Simulation summary

* Cs3I9PbSn2 (space group P-3m1): SevenNet-0 (machine-learned potential) (remark: doubtful: the cell and its end members may not have kept one structure) energy of mixing from CsSnI3 and CsPbI3 in the Pm-3m structure 0.917 meV/atom